First-principles data

With TASK, we obtain for H interstitial close to the Ge(001)/GeO2 interface (site in a-GeO2 at 2.4 Å from interface no. 1, coordinated by 1 O in the +1 state and by 1 O in the -1 state) (remark: one site in one model; one charge is only metastable; the H stays a proton, with its electrons on the stack's own atoms; the same calculation in HSE06 missed its lab check) a trap energy ET − EV for the 0/-1 transition, referenced to the Ge valence band of -0.08 eV. With r2SCAN meta-GGA, we obtain for a Ge dangling bond (backed by three Ge) near the interface of Al2O3 on Ge(001) (0.3 Å into the Ge from interface 1, the upper (001) face of Ge against Al2O3) (remark: one site in one model; one charge is only metastable; includes a wider rearrangement of the stack; the same calculation in HSE06 failed its lab check on Si and SiC) a trap energy ET − EV for the +1/-1 transition, referenced to the Ge valence band of 0.62 eV.